formula; symmetry; case; functional; remark; result
Ta₂Ti₃Ru₇; P3m1, trigonal; -; PET-OMat-S (machine-learned potential); -; volume 15.6 Å³/atom
Ba₂Sr₂Cu; P4/mmm, tetragonal; neutral strontium interstitial, 30-atom supercell; vdW-DF2; doubtful: the cell, or its vacuum, may be too small for this result; density of states within about 0.4 eV of the Fermi level 1.287 states/eV per atom